Simulation summary

a free-standing (001) film of 6 cation layers cut from antipolar orthorhombic (Pbca) Hf0.5Zr0.5O2, indexed on a 10.0 × 5.2 × 5.1 Å cell, Hf and Zr in alternate planes, bare, doped with 1 Ge for Hf per 53 Å² cell, dopants in the second cation layer | r2SCAN+rVV10 (remark: not checked against measurements) | average bond-vector distortion on doping, cation layer 1 counted from the dopant side: 0.54 angstrom | average bond-vector distortion on doping, cation layer 2 counted from the dopant side: 0.42 angstrom | average bond-vector distortion on doping, cation layer 3 counted from the dopant side: 0.08 angstrom | average bond-vector distortion on doping, cation layer 4 counted from the dopant side: 0.02 angstrom | average bond-vector distortion on doping, cation layer 5 counted from the dopant side: 0.01 angstrom | average bond-vector distortion on doping, cation layer 6 counted from the dopant side: 0.00 angstrom
Nb2N (P-31m), Sn on N's site, the lowest of the inequivalent sites | optB86b-vdW on r2SCAN geometries (remark: not checked against measurements) | E_sol(Sn) vs. bulk Sn and N2: 9.15 eV
C-type Y2O3, H at an interstitial site paired with a Si substitutional on Y (H_i–Si_Y), charge +2, C1 symmetry, local vibrational mode: the 7th highest of 7 | DFT (r2SCAN) (remark: its lab check passed, but had no case like this) | change in harmonic wavenumber when the defect's silicon-28 atom is replaced by silicon-30: -3.2 cm^-1
rhombohedral Pb2ZrTiO6 (R3m), Se substitutional on O (SeO), site 9b, coordination 1 Ti + 1 Zr, d_avg = 2.05 Å | DD-RSH-CAM | nearest-neighbor Se-O distance (charge state +6): 1.72 angstrom | distance of the Se atom from the lattice site, charge +6: 2.09 angstrom | nearest-neighbor Se-Ti distance (charge state 0): 2.38 angstrom | distance of the Se atom from the lattice site, charge 0: 0.23 angstrom
gaseous tert-butanethiol (tBuSH), C atom (bonded to 3 H and C; one of 3 alike), isolated molecule | all-electron r2SCAN ΔSCF on r2SCAN+rVV10 geometries | E_B(C 1s) − E_B(C 1s of C bonded to 4 H in gas-phase CH4): -0.25 eV
bare α-Al2O3(1-102), etch step PF3(g) → F (on 1 Al) + PF2 (on 2 Al and 1 O) (PF3 breaking its P-F bond), 1.22 nm² cell | rev-vdW-DF2//r2SCAN+rVV10 (remark: not checked against measurements; the path starts from an adduct; the saddle covers only a later part of the step; the saddle covers only part of the step) | E_a (reverse): 0.15 eV
reaction NH3* + F* → NH2* + HF* on the Pt(111) surface | harmonic transition-state theory on RPBE//rev-vdW-DF2 (remark: a lower minimum lies just before the saddle) | log10(k_f/s⁻¹) at 200 °C, per site at unit coverages: 8.8 | log10(k_f/s⁻¹) at 300 °C, per site at unit coverages: 9.4 | log10(k_f/s⁻¹) at 400 °C, per site at unit coverages: 9.9
gas-phase dissociation IrCp(vtms)⁺ → IrCp + SiMe3(vinyl)⁺, vtms: vinyltrimethylsilane | ωB97M-V//ωB97X-D3(BJ) (remark: not checked against measurements) | energy change on dissociation at 0 K: 6.20 eV
sulfur vacancy with an added hydrogen atom near the interface of amorphous Al2O3 deposited on monolayer MoS2, z = 1.5 Å into the MoS2 monolayer, with z = 0 at interface 1 | HSE06+D3(BJ) (remark: one site in one model) | net magnetic moment (spin only) in charge state -1: 2 μ_B | shortest bond length of the H atom, to Mo, charge state -1: 2.030 angstrom | IAO charge of the H atom, charge state -1: -0.20 e | largest atomic Hirshfeld spin population, on Mo, charge state -1: 0.66 μ_B
3C-SiC (F-43m), Zn substitutional on Si (ZnSi), 3C polytype, charge 0, spin 1, about C3v symmetry, nucleus: C with 4 Si at 1.88 to 1.89 Å, 2.95 Å from the atom with the most spin, mean of 3 alike | PBEsol on HSE06 geometries | ¹³C Fermi contact term a: 2.27 MHz | dipolar part of the ¹³C hyperfine interaction, (A∥ − A_iso)/2: 1.80 MHz | site spin magnetisation (Voronoi-cell integration): 0.032 electrons
a-SiO2 (1 OH per 6 Si, Si36O75H6 supercell), reaction Si-OH + HBr → Si-Br + H2O of one molecule with one Si-OH bond, one representative site: d(Si–O) = 1.61 Å, ∠Si–O–H = 121°, attacked Si neighbors 4 O, leaving O neighbors 1 H + 1 Si | r2SCAN+rVV10 (remark: the glass is a bond-switching model; includes a lasting rearrangement of the glass) | zero-point correction ΔE_ZPE for the intact molecule adjacent to the bond before reaction (vs. isolated molecule and pristine glass): 0.03 eV | reaction zero-point correction ΔZPE (vs. free gas and empty glass, by-product outgassed): 0.04 eV
bare Cu(111), band of the bend of CH bonded to two C and Ru (mixed with the C-C stretch of CH bonded to two C and Ru; the 3rd highest in wavenumber of 6 such; 2 modes per cell) at the reacting site after the step RuCp2 → Ru(C5H5)* + C5H5*, 0.9 nm² cell | r2SCAN+rVV10 (remark: the product may have lower forms) | participation of the named motion in the band: 70 %
gaseous ZnH(NMe2), name: (dimethylamido)hydridozinc | binary-encounter-Bethe (BEB) theory on G0W0 levels//ωB97X-D3(BJ) (remark: this method missed its lab check) | peak total electron-impact ionisation cross-section: 11.9 Å²
fluorinated wurtzite ZnO(10-10) slab, 11.9 F per nm², surface Zn atom (bonded to 2 F and 3 O; 1.3 Å below the adsorbate-free surface's top heavy atom) beside reacted XeF2 (split into FXe (on O) and F (on Zn)), coverage 0.75 × 10¹⁴ cm⁻² | HSE06 ΔSCF on r2SCAN+rVV10 geometries (remark: its lab check passed, but had no case like this; the surface is metastable, as it has a lower form; its calibration, in a metal, may not carry over; other products may be lower) | E_B(Zn 2p3/2) (adsorbate-free surface E_vac = 0, calibrated to one experimental line): 1028.69 eV
Al(CH3)2Cl on the Al-terminated (110) surface of Al3Ta precovered with 7.2 Br/nm², lateral cell area: 1.4 nm² | rev-vdW-DF2 (remark: this method missed its lab check on clean surfaces; the surface itself rearranges; the layer rearranges into a lower form than its reference; may include a further rebuilding of the surface; it binds differently on the clean surface) | coverage-induced change in adsorption energy from the clean surface (positive if weaker): 0.95 eV
Q³ α-cristobalite SiO2(101) surface (4.9 SiOH nm⁻²), band of the bend of CH bonded to two C and Ru (mixed with the skeletal bend at CH bonded to two C and Ru; the 6th highest in wavenumber of 6 such; 5 modes per cell) at the reacting site before the step O-Ru(C5H5)(CO)2* + H2O → O-Ru(OH)(CO)2* + CpH (earlier: RuCpEt(CO)2 binds at O-H and loses Et as C2H6), A_cell = 1.6 nm² | r2SCAN+rVV10 (remark: not checked against measurements) | infrared intensity I_⊥ (per cell, field perpendicular to the surface plane): 14 km/mol
thermal ALD of MoSi2 on Si-terminated hexagonal MoSi2(10-11) from MoH2Cp2, then Si3H8, doses: 10 Pa for 2 s then 100 Pa for 10 s, with 5 s purges | a mean-field microkinetic model on RPBE//rev-vdW-DF2 (worse than guessing on published processes) (remark: this model missed its lab check; growth from the precursor alone may be false; the model has no sink for the precursor's carbon, so any that stays limits growth; saturation is unsure, as dense layers rebuild the surface; no growth of MoSi2; that may be false, as this functional puts deposition too far uphill) | net Mo gain per ALD cycle at a substrate temperature of 400 °C: 0.00 atoms/nm² | net Si gain per ALD cycle at a substrate temperature of 400 °C: 0.013 atoms/nm²
Ge/Ti co-doped tetragonal ZrO2 (P42/nmc) with 6.25% Ge and 6.25% Ti on the cation sites, no applied stress, one SQS realization with cell contents Zr28Ge2Ti2O64 | DFT (LDA) (remark: the same calculation in r2SCAN+rVV10 missed its lab check; the polar phase is strongly distorted) | total energy relative to the ferroelectric orthorhombic phase (Pca21): -26.0 meV per formula unit
inward hopping of P atoms at the NiSi(111) surface with Ni/Si termination, b < a < c convention, P at 1.3 atoms/nm², from its ground-state adsorption site into its ground-state site within 2.15 Å | BEEF-vdW on rescaled rev-vdW-DF2 geometries (remark: not checked against measurements; the saddle leads to a state with a displaced host atom) | overall electronic energy barrier (w/o ZPVE): 3.27 eV
hydroxylated monoclinic HfO2(-111) with terminal and bridging OH densities of 2.3 and 2.3 nm⁻² respectively, band of the O-H stretch of OH bonded to Hf (one mode per cell) at the reacting site before the step O-H* + Si2Cl6 → O-Si(SiCl3)Cl2* + HCl (SiCl3 = trichlorosilyl), A_cell = 1.3 nm² | rev-vdW-DF2 (remark: not checked against measurements) | infrared intensity I_⊥ (per cell, field perpendicular to the surface plane): 12 km/mol
amorphous oxide of In and Ga in the atomic ratio 1:5, O atom (bonded to 1 In and 2 Ga; 3.99 Å from the defect) (the lower in coupling of 2 such) at interstitial H (charge +1; as a hydroxyl; nearest metals Ga at 2.4 Å, Ga at 2.6 Å, Ga at 2.7 Å, In at 2.8 Å and In at 2.9 Å) | DFT (r2SCAN) (remark: such values missed their lab check; a learned potential made the glass) | ¹⁷O quadrupole coupling constant (C_Q): 4.52 MHz | asymmetry parameter of the nuclear quadrupole interaction: 0.56
In-Ga-Zn oxide (amorphous, 1:1:2 metal atomic ratio), O atom (neighbours Ga at 1.85 Å (which has 4 O), Zn at 1.92 Å (5 O), In at 2.04 Å (5 O); 3.28 Å from the defect) at an O vacancy (charge 0; the missing O was bonded to 1 In, 1 Ga and 2 Zn; nearest metals Ga at 1.6 Å, In at 1.6 Å, Zn at 2.7 Å, Zn at 2.9 Å and Ga at 3.1 Å), smeared by 1 eV, energy axis anchored to the peak position measured for ZnO | r2SCAN with a full core hole (remark: such values missed their lab check; a learned potential made the glass) | oxygen K-edge XAS onset (0.25 Mb cross-section threshold): 531.61 eV | O K-edge absorption centroid position in the 528–548 eV window: 538.79 eV | O K-edge XANES peak energy (peak 1 of 4): 532.7 eV | energy of the 2nd of 4 peaks in the O K-edge XANES: 537.3 eV | oxygen K-edge NEXAFS peak position (3rd peak out of 4): 541.4 eV | location of the 4th of 4 maxima in the O K-edge absorption cross-section: 545.9 eV
otherwise H-terminated Si(110), reaction AsH2* + H* → AsH* + H2(g) (elimination from an adsorbed fragment; the group's H leaves with the other site's H) at two bonded surface atoms (Ge-AsH2 and Ge-H), lateral cell size 1.25 nm² | HSE06-D3(BJ)//r2SCAN+rVV10 (remark: not checked against measurements; the path's product lies well above the lowest) | ΔE‡_rev (adsorbed products → TS): 0.07 eV
gaseous Pt(CH3O)F5 | PW6B95-D3(BJ)//ωB97X-D3(BJ) (remark: the singlet is spin-contaminated, so the true gap may be twice this; a species has a lower, rearranged form; strong spin-orbit coupling is left out) | singlet energy relative to the triplet: 4.2 kJ/mol
gaseous Ir(allyl)2, name: bis(allyl)iridium | binary-encounter-Bethe (BEB) theory on G0W0 levels//ωB97X-D3(BJ) (remark: not checked against measurements) | total EI cross section (50 eV): 24.0 Å² | total EI cross section (70 eV): 24.9 Å² | total EI cross section (100 eV): 23.9 Å² | total EI cross section (200 eV): 18.6 Å² | total EI cross section (500 eV): 10.8 Å² | total EI cross section (1000 eV): 6.54 Å²
aqueous cleavage of the Si-H bond of Si(CH3)3-H (a cluster model of hydrogen-rich SiC or SiCO) by HF, extra explicit H2O: 3, etchant: 1 mol/L, pathway: direct, no adduct | DLPNO-CCSD(T)/CBS//B3LYP-D4 plus ωB97M-V/SMD solvation (remark: this method missed its lab check) | Gibbs energy of activation at 25 °C taken as the largest increase from the reactants or any preceding minimum: 141.8 kJ/mol | decadic logarithm of the Eyring–Polanyi rate per bond in s⁻¹ at 25 °C with etchant at 1 mol dm⁻³: -12.1
reaction C2* → 2 C* on Al/Co-terminated CoAl(110) precovered with 3.3 I per nm², lateral cell area: 0.91 nm² | rev-vdW-DF2 (remark: not checked against measurements) | reaction energy relative to isolated adsorbed species, without coadsorbate interactions: -0.23 eV
the gas-phase protolysis Al(CH3)2I + HI → Al(CH3)I2 + CH4 | transition-state theory with Eckart tunneling on ωB97M-V//ωB97X-D3(BJ) (remark: this method missed its lab check on rates) | log10 k_HPL at 100 °C (k in cm³/molecule/s): -16.5 | log10 k_HPL at 200 °C (k in cm³/molecule/s): -15.8 | log10 k_HPL at 300 °C (k in cm³/molecule/s): -15.4 | log10 k_HPL at 400 °C (k in cm³/molecule/s): -15.0
reaction Rh(C2H4)2(acac)* → Rh(C2H4)2* + acac* on Rh(111) precovered with 7.6 CO per nm², 1.57 nm² cell, acac: acetylacetonate | rev-vdW-DF2 (remark: the barrier may be far too high, as the path may not begin at the reactant's lowest pose; DFT didn't follow the whole path) | TS Rh···O distance (bond cleavage): 3.54 angstrom | ν_imag of the transition state (magnitude, slab frozen): 129 cm^-1 | Bader charge on the adsorbate in the transition state (net): 0.19 e | ΔZPE‡ (forward): -0.04 eV
tetragonal Zn2SnO4 (P4122), Be substitutional on Zn (BeZn), 4a site, CN = 6 (O), d_avg = 2.13 Å | DD-RSH-CAM | zero-phonon energy for electron capture at a centre of charge +1: 2.99 eV | d_FC (electron capture, initial charge state +1): 1.38 eV | avg. phonon energy (e⁻ capture at q = +1): 51 meV | lower bound on the Huang–Rhys factor S for electron capture in charge state +1: 27.3 | classical CC-diagram barrier to nonradiative electron trapping by a defect of charge +1: 0.47 eV | peak photon energy emitted if electron capture by the +1 charge state is radiative: 1.61 eV
bare Ta(110), C atom (bonded to H and 2 C, and to 2 Ta of the surface; C-C 1.50 Å, C-surface Ta 2.37 to 2.45 Å) of intact adsorbed pyridine, coverage 0.81 per nm² | r2SCAN ΔSCF on r2SCAN+rVV10 geometries (remark: its lab check passed, but had no case like this) | C 1s binding energy (referenced to the Fermi level, calibrated to one measured line): 284.14 eV
missing O atom with Se added, near the boundary of amorphous Al2O3 on amorphous InGaZnO4, 0.2 angstroms inside the InGaZnO4 (amorphous) from interface 1 | DFT (r2SCAN) (remark: one site in one model; a lower structure may be missing; the passivant doesn't stay bonded at the defect; includes a wider rearrangement of the stack; an unsure charge correction; its depth differs with its charge; not checked against measurements) | binding energy with respect to atomic Se (positive = exothermic binding) at E_F = E_V of amorphous InGaZnO4: 5.04 eV